Calculated properties

At the PET-OMat-S+D3(BJ) (machine-learned potential) level, a $\mathrm{Si_{Sb}}$ center (site 3 of 3) in InAl$_5$As$_3$Sb$_3$ in P3m1, No. 156 (1 in 9) shows a ΔE$_{sub}$ of 0.73 eV.
At the r²SCAN+D3(BJ)-ATM level, a $\mathrm{Br_{Cl}}$ center (3-fold site) in Y$_2$NCl$_3$ in Pbcn, No. 60 (1 in 12) shows a ΔE$_{sub}$ of 0.59 eV.
According to GGA-PBEsol, Pd substituting for Ag (8-fold site) in Mg3Ag3Zn2 in P-1 (1 in 12) has a ΔE$_{sub}$ of -1.00 eV.
According to PET-OMAD-S (machine-learned potential), Sb substituting for As in Ta4InC2As in P-6m2 (1 in 4) has a ΔE$_{sub}$ of 1.54 eV.
At the r²SCAN level, a $\mathrm{Cu_{Ir}}$ center in CoIrSi$_4$ in P4/mmm, No. 123 (1 in 4) shows a ΔE$_{sub}$ of 1.82 eV.
At the PET-OMat-S (machine-learned potential) level, a $\mathrm{Co_{As}}$ center in Ni$_5$GaAs in P4/mmm, No. 123 (1 in 4) shows a ΔE$_{sub}$ of 2.64 eV.
According to r²SCAN+rVV10, a $\mathrm{Sr_{Ba}}$ center (site 3 of 3) in Ba$_4$Nb$_2$O$_9$ in P6$_3$/m, No. 176 (1 in 8) has a ΔE$_{sub}$ of -0.10 eV.
According to MACE-MPA-0 (machine-learned potential), a $\mathrm{Se_{Cl}}$ center (site 2 of 2) in Cs$_4$Cl$_3$Br in Cmmm, No. 65 (1 in 12) has a ΔE$_{sub}$ of 2.52 eV.
According to r²SCAN, Pb substituting for In in AuCu3In in C2/c (1 in 6) has a ΔE$_{sub}$ of 1.03 eV.
At the HSE level, a $\mathrm{Lu_{Nb}}$ center in niobium tetratelluride in C2/c, No. 15 (1 in 6) (remark: doubtful: it includes the strain energy of another functional's geometry) shows a ΔE$_{sub}$ of -1.65 eV.
At the r²SCAN level, a $\mathrm{Hf_{Nb}}$ center in Ti$_3$NbAl$_2$C$_2$ in P3m1, No. 156 (1 in 4) shows a ΔE$_{sub}$ of -0.03 eV.
According to GGA-PBEsol, a $\mathrm{Nb_{Sc}}$ center (next to 8 Sc and 4 Zr) in MgSc$_4$Zr in P4/mmm, No. 123 (1 in 16) has a ΔE$_{sub}$ of 0.31 eV.
At the r²SCAN level, a $\mathrm{Sb_{Pb}}$ center in Pb$_2$TiNbO$_6$ in P4/mmm, No. 123 (1 in 8) shows a ΔE$_{sub}$ of 2.16 eV.
According to LDA, a $\mathrm{In_{Lu}}$ center in LiLuC$_2$O$_6$ in R$\bar{3}$, No. 148 (1 in 4) (remark: doubtful: it includes the strain energy of another functional's geometry) has a ΔE$_{sub}$ of 5.09 eV.
According to MS0, Fe substituting for Cr (12-fold site) in Cr23C6 in Fm-3m (1 in 23) has a ΔE$_{sub}$ of -0.55 eV.
According to r²SCAN+SOC, a $\mathrm{C_{N}}$ center (site 1 of 4) in InAl$_2$N$_2$As in Cm, No. 8 (1 in 12) (remark: doubtful: it includes the strain energy of another functional's geometry) has a ΔE$_{sub}$ of 2.27 eV.